Simulation summary

compound	symmetry	case	functional	valence band maximum below the vacuum level [eV]
gahnite (ZnAl$_2$O$_4$)	-	(1 0 0) facet	r²SCAN	6.10
BaYCuTe3	Cmcm	(130) surface	r²SCAN+rVV10	4.25
AuInI4	P21/m	(001) surface	r²SCAN+rVV10	6.01
monoclinic LiCaFeN$_2$	C2/m	(2 0 $\bar{1}$) facet	r²SCAN	3.10
monoclinic Li$_2$TeS$_3$	P2$_1$/c	(1 0 0) facet	r²SCAN	5.68
RbTl2GeS3	C2/m	(11-1) surface	r²SCAN+rVV10	4.45
rhombohedral ScAl(BO$_3$)$_2$	R$\bar{3}$	(10$\bar{1}$4) facet	r²SCAN	7.34
tetragonal Al$_2$SbAs	P$\bar{4}$m2	(1 1 2) facet	r²SCAN+rVV10	5.27
rhombohedral PbSiF$_6$	R$\bar{3}$m	(11$\bar{2}$0) facet	r²SCAN	9.59
rhombohedral CaPb$_2$Sb$_2$	R$\bar{3}$m	(0001) facet	r²SCAN+rVV10	3.28
tetragonal Ba$_5$OS$_4$	I4	(1 3 0) facet	r²SCAN	4.20
monoclinic CaLaNiFeO$_6$	Pc	(0 1 0) facet	r²SCAN	5.76
anti-K2NiF4-type Sr$_4$Sb$_2$O	-	(0 0 1) facet	r²SCAN	3.46
Na2LiP3O9·4H2O	P-1	(001) surface	r²SCAN+rVV10	7.56
rhombohedral Cd$_5$Te$_4$Se	R3m	(11$\bar{2}$0) facet	r²SCAN+rVV10	5.59
Ruddlesden-Popper Sr2TiO4	I4/mmm	(001) surface	r²SCAN	4.18
m-ZrO$_2$	-	(1 1 $\bar{1}$) facet	r²SCAN	6.83
tetragonal Sr$_2$OTe	P4/nmm	(0 0 1) facet	r²SCAN	4.51
CaAl2O4	P21/c	(100) surface	r²SCAN	5.02
tetragonal CaHgZn$_2$Te$_4$	I$\bar{4}$2m	(1 0 2) facet	r²SCAN+rVV10	5.86
orthorhombic Sr$_3$GeO	Pnma	(1 0 0) facet	r²SCAN+rVV10	1.95
orthorhombic LaInO$_3$	Pnma	(1 2 1) facet	r²SCAN	6.01
Rb3Mn2F7	I4/mmm	(001) surface	r²SCAN+U	3.98
rhombohedral Hg$_5$Te$_4$S	R3m	(11$\bar{2}$0) facet	r²SCAN+rVV10	5.16